DFT results

[r²SCAN] low-density amorphous InGaZnO4 (4.75 g/cm³), Zn atom (bonded to 4 O; 3.18 Å from the defect) at interstitial H (charge -1; as a hydroxyl; nearest metals Ga at 2.5 Å, Zn at 2.5 Å, Ga at 2.9 Å, Zn at 2.9 Å and Zn at 3.2 Å) (remark: not checked against measurements; a learned potential made the glass; metals trap two of the electrons, and in HSE06 such forms are almost never as stable as charge +1; includes a lasting rearrangement of the glass; without the cell's charged background, about 0.2 eV higher per unit of positive charge; with the core hole its sign may differ): initial-state Zn 1s core-level binding energy shift relative to the Zn average in the defect-free film = 0.18 eV, initial-state zinc 1s core-electron binding energy minus that of the same atom without the defect = -0.09 eV